DFT results

We ran BEEF-vdW (Quantum ESPRESSO, free layers: 2, layers: 4) on O2 with 3/4 ML coadsorbed oxygen on an Os(0001)-supported Re monolayer at -4.25% strain (remark: may be unconverged) and found that its work function before O2 arrives is 6.69 eV. When gas-phase HF(H3SiO)Si–OH is calculated with OrbMol (a learned potential, on PBE0 structures), the Si-O bond energy is 5.862 eV and the reaction energy with an F atom is -0.964 eV. When oxygen on the (0001) face of ruthenium after a 3-langmuir dose of O2 at 300 K is calculated with kinetic Monte Carlo on PET-MAD (a learned potential), the oxygen coverage is 0.55 ML. We ran r²SCAN on a Σ19(331) grain boundary in Rh with H in hole 2 and Cl for its roomy atom and found that its segregation energy per defect is -1.40 eV, its excess volume is 1.34 Å and its specific resistance is 0.586 fΩ m². We ran PET-MAD (a learned potential) on the Ru (10-14) GB with F at both interstitial site 1 and the small-volume substitutional site and found that its segregation energy per defect is -1.87 eV, its boundary energy is -0.606 J/m² and its excess volume is 0.930 Å. We ran PET-MAD (a learned potential) on a Σ7 twist (0001) grain boundary in Ru with S in hole 2 and its roomy atom taken out and found that its segregation energy per defect is -1.73 eV, its boundary energy is 0.657 J/m² and its excess volume is 0.396 Å. We ran PET-MAD (a learned potential) on Be hopping along Si⁴⁺-O-Si⁴⁺ in amorphous SiO2, model B (across 27: Si-O-Si 137°) and found that its energy change in the hop is -0.177 eV and its migration barrier is 0.724 eV. We ran PET-MAD (a learned potential) on the B jump across Si(II)-O-Si(III) bridge no. 30 (bond angle 171°) of a rough SiO2/Si(001) interface at a strain of +6.0% and found that its energy change in the hop is 0.343 eV and its migration barrier is 1.32 eV. We ran ωB97M-V (PySCF, def2-TZVPD) on the AlH + H3Si–NHSiH3 insertion reaction and found that its binding energy of the complex is 49.17 kJ/mol, its insertion barrier is 38.84 kJ/mol and its reaction energy is -158.54 kJ/mol. When the Al(NH2) + H3Si–SiH3 insertion reaction is calculated with MP2 (PySCF), the reaction energy is -98.03 kJ/mol and the singlet-triplet gap of the attacker is 227.74 kJ/mol. We ran PET-MAD (a learned potential) on the second structural variant of the Σ9(114) boundary in copper with one silicon atom in interstice 1 and another in interstice 2 and found that its segregation energy per defect is 0.129 eV, its boundary energy is 0.893 J/m² and its excess volume is 1.06 Å. When Cu Σ11(113) GB + O_i (site 1, 3× supercell) is calculated with LDA (Quantum ESPRESSO, on a learned potential's structure), the segregation energy per defect is -0.818 eV and the boundary energy is -0.0378 J/m².